Compound & Symmetry & System & Theory & Remark & Result \\
\hline
ZrGeO$_4$ & Cmmm, No. 65 & - & DFT (PBE) & - & orientationally averaged effective hole mass (harmonic average) 1.769 m₀; Hill-averaged shear modulus G$_H$ 102.3 GPa; Young's modulus E in the Hill approximation 261.8 GPa; VRH Poisson's ratio 0.280; longitudinal wave speed c$_L$ in a polycrystal 7.803 km s⁻¹ \\
BiMnS3 & C2/m & +0.75% biaxial strain in the (010) plane & rev-vdW-DF2 & doubtful & orientationally averaged effective hole mass (harmonic average) 0.865 m₀ \\
La$_2$Zr$_2$O$_7$ pyrochlore & - & uniaxially strained by +0.5% along [111] & DFT (PBEsol) & doubtful & orientationally averaged effective hole mass (harmonic average) 0.802 m₀ \\
Sr2ZrPbO6 & C2/m & - & DFT (PBE) & doubtful & orientationally averaged effective hole mass (harmonic average) 2.274 m₀ \\
InBN2 & P3m1 & - & DFT (PBEsol) & - & orientationally averaged effective hole mass (harmonic average) 0.376 m₀ \\
PbMgSeTe & R3m, No. 160 & - & r2SCAN meta-GGA & - & orientationally averaged effective hole mass (harmonic average) 0.297 m₀ \\
In$_3$GaSe$_2$S$_2$ & P3m1, No. 156 & - & revPBE+D3(BJ) & - & orientationally averaged effective hole mass (harmonic average) 0.260 m₀ \\
SrCaO$_2$ & P$\bar{6}$m2, No. 187 & uniaxially strained by +1% along [1$\bar{1}$00] & PBE+D3 & - & orientationally averaged effective hole mass (harmonic average) 0.796 m₀; total energy per atom referenced to zero strain 0.670 meV atom⁻¹; σ$_{uniaxial}$ (tensile > 0) 1.362 GPa \\
CdZn$_4$S$_4$Se & R3m, No. 160 & +6.75% shear deformation between [1$\bar{1}$00] and [0001] & DFT (PBEsol) & - & orientationally averaged effective hole mass (harmonic average) 0.364 m₀ \\
spinel Y$_2$CdS$_4$ & - & at p = 1 GPa & DFT (PBEsol) & - & orientationally averaged effective hole mass (harmonic average) 0.482 m₀ \\
ScInAlN3 & I4mm & - & DFT (PBE) & - & orientationally averaged effective hole mass (harmonic average) 0.689 m₀ \\
Sn$_3$SiO$_8$ & Cmmm, No. 65 & - & DFT-LDA & - & orientationally averaged effective hole mass (harmonic average) 1.525 m₀ \\